Computed values

crystal	symmetry	system	method	remark	substitution energy [eV]
Ti3Ta3Ge4	C2, No. 5	silicon-for-germanium substitution (site 2 of 3), on 1 of 12 sublattice sites	BLYP	doubtful: it includes the strain energy of another functional's geometry	-0.51
Ti2MoAlC2	P63mc, No. 186	indium-for-aluminum substitution, on 1 of 8 sublattice sites	GGA-PBEsol	-	0.41
Ca2IrPt3Al4	C222	Ga substituting for Al (site 1 of 3), 1 in 12	MACE-MPA-0 (machine-learned potential)	-	0.39
wolframite-type GaTaO4	-	bismuth-for-tantalum substitution, on 1 of 8 sublattice sites	mBEEF	doubtful: it includes the strain energy of another functional's geometry	7.72
TaMoIr2Co4	Amm2, No. 38	rhenium-for-molybdenum substitution, on 1 of 4 sublattice sites	optB88-vdW	doubtful: it includes the strain energy of another functional's geometry	0.32
RuN2	Pnnm	Zn substituting for Ru, 1 in 8	AM05	doubtful: it includes the strain energy of another functional's geometry	0.48
L12 AuCu3	Pm-3m	Zr substituting for Au, 1 in 8	HSE	-	0.59
Ag2HgSnSTe3	Cm	Pb substituting for Sn, 1 in 4	GGA-PBEsol	-	0.57
Zr3CuAl3Ge2	P-62m, No. 189	gallium-for-germanium substitution, on 1 of 6 sublattice sites	LDA	doubtful: it includes the strain energy of another functional's geometry	0.25
Cu3In2GaSe6	C2, No. 5	cadmium-for-copper substitution (site 2 of 4), on 1 of 6 sublattice sites	MACE-MPA-0 (machine-learned potential)	-	-0.17
TaSi2	P3212, No. 153	tin-for-tantalum substitution, on 1 of 9 sublattice sites	optPBE-vdW	doubtful: it includes the strain energy of another functional's geometry	5.06
fluorite-type CoSi2	Fm-3m, No. 225	arsenic-for-cobalt substitution, on 1 of 8 sublattice sites	HSE	-	2.12
AgAlS2	P3m1, No. 156	cobalt-for-silver substitution, on 1 of 9 sublattice sites	r²SCAN	-	0.85
Rb2VAs2	Ibam	Bi substituting for V, 1 in 6	r²SCAN	-	1.40
NaAgO	Cmme, No. 67	cobalt-for-silver substitution, on 1 of 8 sublattice sites	r²SCAN	-	-0.28
RuPtNi2Si8	P-1, No. 2	cobalt-for-nickel substitution, on 1 of 6 sublattice sites	HSE	doubtful: it includes the strain energy of another functional's geometry	0.02
C15 TaV2	Fd-3m	In substituting for V, 1 in 16	PET-OMat-S (machine-learned potential)	-	1.21
Sb2Se2Te	R-3m, No. 166	tantalum-for-antimony substitution, on 1 of 14 sublattice sites	r²SCAN	doubtful: it includes the strain energy of another functional's geometry	-0.24
hP12-WB2	P63/mmc, No. 194	iridium-for-tungsten substitution, on 1 of 16 sublattice sites	optPBE-vdW	doubtful: it includes the strain energy of another functional's geometry	1.54
LaAlGe	P63/mmc	Sr substituting for La (site 1 of 2), 1 in 12	GGA-PBEsol	-	0.73
Al3B2As5	I-4m2, No. 119	gallium-for-boron substitution, on 1 of 10 sublattice sites	r2SCAN+SOC	doubtful: it includes the strain energy of another functional's geometry	-1.49
Hf2PdAg3	P4mm, No. 99	platinum-for-palladium substitution, on 1 of 4 sublattice sites	PET-OMat-S (machine-learned potential)	-	-0.64
YRu2Zn2C	P4/mmm, No. 123	chlorine-for-carbon substitution, on 1 of 4 sublattice sites	HSE	-	0.65
rock-salt HfN	Fm-3m	Ag substituting for Hf, 1 in 27	HSE	-	4.40
rutile SnO2	-	tellurium-for-tin substitution, on 1 of 8 sublattice sites	HSE	doubtful: it includes the strain energy of another functional's geometry	3.50
Ca5Ag2Cd	Fmmm, No. 69	indium-for-silver substitution, on 1 of 8 sublattice sites	r²SCAN	-	-0.40
Ca4RhAg3	R-3m, No. 166	iron-for-rhodium substitution, on 1 of 4 sublattice sites	GGA-PBEsol	doubtful	2.37
Ca2Au4Ga3Sn	C222, No. 21	copper-for-gold substitution (site 3 of 3), on 1 of 12 sublattice sites	SevenNet-l3i5 (machine-learned potential)	-	0.61
ZrNb2Si2C5	P3m1, No. 156	aluminum-for-silicon substitution (site 2 of 2), on 1 of 8 sublattice sites	SevenNet-l3i5 (machine-learned potential)	-	-0.01
CaLaSe2	I41/amd, No. 141	sulfur-for-selenium substitution, on 1 of 16 sublattice sites	optPBE-vdW	doubtful: it includes the strain energy of another functional's geometry	-0.47
Au7Cu2	P-31m	Pt substituting for Au (next to 6 Au and 6 Cu), 1 in 21	PET-OMat-S (machine-learned potential)	-	-0.11
Pd2NiZn	Fm-3m, No. 225	gold-for-palladium substitution, on 1 of 16 sublattice sites	optB86b-vdW	doubtful: it includes the strain energy of another functional's geometry	0.26